Ga3Al2N2Sb3 (Cm), (010) surface, 7.7 Å film / PBEsol / electron affinity χ 3.97 eV
monoclinic CsTaI6 (C2/c), V_Ta (q = 0), 32-atom cell / HSE06 (remark: doubtful: the cell, or its vacuum, may be too small for this result) / calculated widest gap in the density of states around EF 0.858 eV
orthorhombic LaO2(010) (Amm2), 5.6 Å film / r²SCAN / ionization potential 5.01 eV
monoclinic PbCdBr2I2 (C2/m) / rVV10 (remark: doubtful) / reciprocal of the direction-averaged inverse hole effective mass 0.736 m_e
tetragonal Sr2Rh4ZnSn3 (P-4m2), Al_Sn (5-fold site), 16.7% Al / OFR2 / density of electronic states g(E) within roughly 0.4 eV on either side of the Fermi level 0.459 states/eV per atom
platinum pernitride, film, in (001) orientation,, about 12 Å thick, with As for the outermost N / r²SCAN / ionization potential 4.60 eV
monoclinic USeO5 (P21/m), S_O (site 1 of 3), 1 in 20 / RS-DDH / calculated widest gap in the density of states around EF 3.860 eV / calculated occupied-unoccupied gap 3.860 eV
CuZn2GaTe4 (I-42m), Br substituting for Te, 1 in 16 / r2SCAN+D3(BJ)+SOC (remark: doubtful: it includes the strain energy of another functional's geometry) / ΔE_sub 0.64 eV
rhombohedral ScZn2SbO6 (R3), Bi_Sb, 1 in 4 / WC / calculated widest gap in the density of states around EF 1.858 eV / calculated occupied-unoccupied gap 1.858 eV
tetragonal ScNbSi (I4/mmm), V_Si (q = 0), 30-atom cell / PBEsol / density of electronic states g(E) within roughly 0.4 eV on either side of the Fermi level 0.877 states/eV per atom
V2W5, film, in (001) orientation,, about 14 Å thick ({310} on the underlying cubic axes) / WC / density of electronic states g(E) within roughly 0.2 eV on either side of the Fermi level 0.652 states/eV per atom
D024 TiPt3 (P63/mmc), substitutional vanadium impurity at the Ti site (site 2 of 2), 1 in 8 / SevenNet-0 (machine-learned potential) / ΔE_sub 1.66 eV
monoclinic Ca3Pd2Ag7 (C2/m), H_i (q = 0), 36-atom cell, from the pure elements / HSE06 (remark: doubtful: it includes the strain energy of another functional's geometry) / formation enthalpy -0.05 eV
HfTi2Si2 (P4/mbm), (100) surface, 6.9 Å film / HSE06 / density of electronic states g(E) within roughly 0.2 eV on either side of the Fermi level 0.823 states/eV per atom
monoclinic SbSeCl (C2/m), isolated sheet, 4 layers / HISS (remark: doubtful) / CBM effective mass 0.27 m_e
cubic CuSnSb (F-43m) / PET-MAD-S 1.6 (machine-learned potential) (remark: without LO-TO splitting) / highest Γ-point phonon frequency 108 cm^-1
Y2Sb, film, in (001) orientation,, about 8 Å thick, with Er for the outermost Y / LDA / density of electronic states g(E) within roughly 0.2 eV on either side of the Fermi level 2.209 states/eV per atom / spin polarization ratio near the Fermi energy -74.00 % / largest atomic spin magnetic moment 2.511 μB
Sr6Ga9Al14Zn (C222) / HISS / density of electronic states g(E) within roughly 0.4 eV on either side of the Fermi level 0.189 states/eV per atom
rhombohedral ZnInPS(11-20) (R3m), 16.0 Å film / r²SCAN / calculated bandgap energy 1.73 eV
cubic Ti4Mn4VFe3Al4 (P-43m) / BEEF-vdW (remark: doubtful) / reflectivity R(λ = 589 nm) 54.44 % / RI at 589 nm 3.796 / extinction coefficient κ (λ = 589 nm) 3.214 / RI at 193 nm 1.596 / extinction coefficient κ (λ = 193 nm) 1.836
Sc5AuAl4 (P4/mmm), (101) surface, 9.9 Å film / r2SCAN+SOC / calculated bandgap energy 0.00 eV
trigonal Zr4TiNbN6 (P3m1), O_N (site 2 of 6), 1 in 24 / HSE06 (remark: doubtful: the cells may differ in a second way, such as a distortion that only some of them made, so their differences needn't come from the stated change) / density of electronic states g(E) within roughly 0.4 eV on either side of the Fermi level 0.300 states/eV per atom
hexagonal Sc4InBiN2 (P-6m2), V_In (q = 0), 32-atom cell, from the pure elements / r2SCAN+SOC (remark: doubtful: it includes the strain energy of another functional's geometry) / formation enthalpy 2.31 eV
tetragonal LaAg6Al2 (P4/mmm), V_Ag (q = 0) (14-fold site), 36-atom cell / HSE06 / density of electronic states g(E) within roughly 0.4 eV on either side of the Fermi level 0.383 states/eV per atom